First-principles data

Within r²SCAN+rVV10, rock-salt NdN is found to have a lowest Γ-point optical vibrational wavenumber of -182 cm⁻¹ and a highest Γ-point phonon frequency without LO–TO splitting of -182 cm⁻¹. δ-UO3 was studied in r²SCAN+rVV10, where its lowest Γ-point optical vibrational wavenumber equals 192 cm⁻¹, its top of the phonon spectrum at Γ with the LO–TO correction applied equals 808 cm⁻¹ and its mean polar phonon frequency equals 342 cm⁻¹. Cr2Be3B (space group P63/mmc, No. 194) was studied in PBEsol, where its lowest Γ-point optical vibrational wavenumber equals 255 cm⁻¹, its highest Γ-point phonon frequency without LO–TO splitting equals 933 cm⁻¹ and its root mean square phonon frequency ω_rms equals 514 cm⁻¹. Within r²SCAN+rVV10, Li2Br3O2(ClO2) (space group P-1, No. 2) is found to have a lowest Γ-point optical vibrational wavenumber of 38 cm⁻¹ and a top of the phonon spectrum at Γ with the LO–TO correction applied of 869 cm⁻¹. Within r²SCAN+D4, TaO2Br (space group Cmcm, No. 63) is found to have a lowest Γ-point optical vibrational wavenumber of 49 cm⁻¹, a top of the phonon spectrum at Γ with the LO–TO correction applied of 876 cm⁻¹ and a lowest principal value of static εr of 6.23. Na2TiAs2 (space group Ibam) was studied in r²SCAN+rVV10, where its lowest Γ-point optical vibrational wavenumber equals 59 cm⁻¹ and its top of the phonon spectrum at Γ with the LO–TO correction applied equals 398 cm⁻¹. K2TeS2 (space group Imm2, No. 44) was studied in r²SCAN+rVV10, where its lowest Γ-point optical vibrational wavenumber equals 71 cm⁻¹, its top of the phonon spectrum at Γ with the LO–TO correction applied equals 322 cm⁻¹ and its mean polar phonon frequency equals 128 cm⁻¹. Within r²SCAN, K3Na2InO4 (space group P21/c, No. 14) is found to have a lowest Γ-point optical vibrational wavenumber of -17 cm⁻¹ and a highest Γ-point phonon frequency without LO–TO splitting of 572 cm⁻¹. Within r²SCAN+rVV10, SrTiN2 (space group P4/nmm) is found to have a lowest Γ-point optical vibrational wavenumber of 114 cm⁻¹, a top of the phonon spectrum at Γ with the LO–TO correction applied of 854 cm⁻¹ and a mean polar phonon frequency of 198 cm⁻¹. Within r²SCAN+rVV10, RbB2F7 (space group C2/c) is found to have a lowest Γ-point optical vibrational wavenumber of 31 cm⁻¹ and a top of the phonon spectrum at Γ with the LO–TO correction applied of 1297 cm⁻¹. Within r²SCAN+rVV10, NaBF4 (space group P6222) is found to have a lowest Γ-point optical vibrational wavenumber of 16 cm⁻¹ and a top of the phonon spectrum at Γ with the LO–TO correction applied of 1178 cm⁻¹. KAuSe (space group Cmcm) was studied in r²SCAN+rVV10, where its lowest Γ-point optical vibrational wavenumber equals 24 cm⁻¹ and its top of the phonon spectrum at Γ with the LO–TO correction applied equals 245 cm⁻¹. Within r²SCAN+rVV10, KBiF6 (space group Ia-3, No. 206) is found to have a lowest Γ-point optical vibrational wavenumber of -34 cm⁻¹ and a top of the phonon spectrum at Γ with the LO–TO correction applied of 595 cm⁻¹. TlAgTe (space group Pnma, No. 62) was studied in r²SCAN+rVV10, where its lowest Γ-point optical vibrational wavenumber equals 22 cm⁻¹ and its top of the phonon spectrum at Γ with the LO–TO correction applied equals 137 cm⁻¹. Within PBEsol, YCo2H6 (space group Fm-3m) is found to have a lowest Γ-point optical vibrational wavenumber of 187 cm⁻¹, a highest Γ-point phonon frequency without LO–TO splitting of 1700 cm⁻¹ and a vibrational frequency of hydrogen moving in phase with its own copies of 1138 cm⁻¹. Within r²SCAN+D4, Te2SeO7 (space group Pmn21) is found to have a lowest Γ-point optical vibrational wavenumber of 49 cm⁻¹, a top of the phonon spectrum at Γ with the LO–TO correction applied of 937 cm⁻¹ and a lowest principal value of static εr of 11.92. Within r²SCAN, SrPt3P (space group P4mm, No. 99) is found to have a lowest Γ-point optical vibrational wavenumber of 79 cm⁻¹ and a highest Γ-point phonon frequency without LO–TO splitting of 405 cm⁻¹. Within r²SCAN+rVV10, CsAuP (space group Cmce, No. 64) is found to have a lowest Γ-point optical vibrational wavenumber of 37 cm⁻¹ and a top of the phonon spectrum at Γ with the LO–TO correction applied of 421 cm⁻¹. Within r²SCAN+D4, LiP (space group P3221, No. 154) is found to have a lowest Γ-point optical vibrational wavenumber of -115 cm⁻¹ and a top of the phonon spectrum at Γ with the LO–TO correction applied of 452 cm⁻¹. Within r²SCAN+rVV10, chalcopyrite InGaP2 (space group I-42d, No. 122) is found to have a lowest Γ-point optical vibrational wavenumber of 80 cm⁻¹ and a top of the phonon spectrum at Γ with the LO–TO correction applied of 390 cm⁻¹. Within r²SCAN+rVV10, NaYS2 (space group R-3m, No. 166) is found to have a lowest Γ-point optical vibrational wavenumber of 135 cm⁻¹ and a top of the phonon spectrum at Γ with the LO–TO correction applied of 337 cm⁻¹. Zn2(TeO3)Br2 (space group Pccn) was studied in r²SCAN+rVV10, where its lowest Γ-point optical vibrational wavenumber equals 16 cm⁻¹, its top of the phonon spectrum at Γ with the LO–TO correction applied equals 792 cm⁻¹ and its lowest principal value of static εr equals 7.54. RbBF4 (space group F-43m, No. 216) was studied in r²SCAN+rVV10, where its lowest Γ-point optical vibrational wavenumber equals -32 cm⁻¹ and its top of the phonon spectrum at Γ with the LO–TO correction applied equals 1147 cm⁻¹. Ga4SnS4 (space group Pa-3, No. 205) was studied in r²SCAN+rVV10, where its lowest Γ-point optical vibrational wavenumber equals 57 cm⁻¹, its top of the phonon spectrum at Γ with the LO–TO correction applied equals 367 cm⁻¹ and its inverse effective dielectric constant (1/ε∞ − 1/ε_0) equals 0.0423. Within r²SCAN+rVV10, Na2MgGeS4 (space group Pc, No. 7) is found to have a lowest Γ-point optical vibrational wavenumber of 74 cm⁻¹, a top of the phonon spectrum at Γ with the LO–TO correction applied of 459 cm⁻¹ and a mean polar phonon frequency of 168 cm⁻¹. K3NaBe2F8 (space group P-3m1, No. 164) was studied in r²SCAN+rVV10, where its lowest Γ-point optical vibrational wavenumber equals 10 cm⁻¹ and its top of the phonon spectrum at Γ with the LO–TO correction applied equals 992 cm⁻¹. LiAgTe (space group P4/nmm, No. 129) was studied in r²SCAN+rVV10, where its lowest Γ-point optical vibrational wavenumber equals 48 cm⁻¹ and its top of the phonon spectrum at Γ with the LO–TO correction applied equals 298 cm⁻¹. Within r²SCAN+rVV10, NbSe2I2 (space group P-1, No. 2) is found to have a lowest Γ-point optical vibrational wavenumber of 52 cm⁻¹ and a top of the phonon spectrum at Γ with the LO–TO correction applied of 340 cm⁻¹. LiNbI2Cl6 (space group P2/m) was studied in r²SCAN+rVV10, where its lowest Γ-point optical vibrational wavenumber equals 22 cm⁻¹ and its top of the phonon spectrum at Γ with the LO–TO correction applied equals 400 cm⁻¹. Within r²SCAN+rVV10, kesterite Cu2ZnGeS4 is found to have a lowest Γ-point optical vibrational wavenumber of 80 cm⁻¹ and a top of the phonon spectrum at Γ with the LO–TO correction applied of 393 cm⁻¹. Rb2GeBr2Cl2 (space group Fmm2, No. 42) was studied in r²SCAN+rVV10, where its lowest Γ-point optical vibrational wavenumber equals 39 cm⁻¹, its top of the phonon spectrum at Γ with the LO–TO correction applied equals 259 cm⁻¹ and its mean polar phonon frequency equals 82 cm⁻¹. TlLu2CuTe4 (space group R3m, No. 160) was studied in r²SCAN+rVV10, where its lowest Γ-point optical vibrational wavenumber equals 29 cm⁻¹ and its highest phonon frequency equals 188 cm⁻¹.